First-principles data

Pb2SnSe3 in P-3m1, trigonal was studied in DFT-PBEsol (remark: without LO-TO splitting), where its top optical phonon equals 154 cm-1.

Within DFT-PBEsol, KNaPb2Br6 in R3, rhombohedral (remark: without LO-TO splitting) is found to have a top optical phonon of 145 cm-1.

CaRu2SiGe in I4mm was studied in DFT-PBEsol (remark: without LO-TO splitting), where its top optical phonon equals 398 cm-1.

Ca2AuCu in P4/mmm, tetragonal was studied in rev-vdW-DF2 (remark: without LO-TO splitting), where its top optical phonon equals 200 cm-1.

Within hybrid DFT (HSE06), Ba2CuS3 in Immm, orthorhombic (remark: without LO-TO splitting) is found to have a top optical phonon of 294 cm-1.

Within DFT-PBEsol, InAl3SbAs3 in P3m1, trigonal (remark: without LO-TO splitting) is found to have a top optical phonon of 365 cm-1.

Within DFT-PBEsol, Cd2Pb2SSe3 in P3m1, trigonal (remark: without LO-TO splitting) is found to have a top optical phonon of 220 cm-1.

Within DFT-PBEsol, InAl3P2As2 in Pmm2, orthorhombic (remark: without LO-TO splitting) is found to have a top optical phonon of 423 cm-1.

Within DFT-PBEsol, BiMoN3 in Cmcm, orthorhombic (remark: without LO-TO splitting) is found to have a top optical phonon of 865 cm-1.

Ca2ZnSn in P4/mmm was studied in hybrid DFT (HSE06) (remark: without LO-TO splitting), where its top optical phonon equals 205 cm-1.

Within vdW-DF2, ordered NbW0.5Mo0.5 in Pmmm, orthorhombic (remark: without LO-TO splitting) is found to have a top optical phonon of 255 cm-1.

PbZnO2 in Pnma, orthorhombic (at 8 GPa) was studied in DFT (r2SCAN) (remark: without LO-TO splitting), where its top optical phonon equals 560 cm-1.

Within PET-OMat-S (machine-learned potential), GeSn2 in P3m1, trigonal (remark: without LO-TO splitting) is found to have a top optical phonon of 210 cm-1.

Within DFT (r2SCAN), mohite (dicopper tin trisulfide) (-0.5% uniaxial strain along [001]) (remark: without LO-TO splitting) is found to have a top optical phonon of 355 cm-1.

Within PET-MAD-S 1.6+D3(BJ) (machine-learned potential), Na3LuBr6 in R3, rhombohedral (on the lattice of Na3LuCl6) (remark: without LO-TO splitting) is found to have a top optical phonon of 245 cm-1.

Within DFT (LDA), Hg3CdS2Se2 in Cmm2, orthorhombic (remark: without LO-TO splitting) is found to have a top optical phonon of 272 cm-1.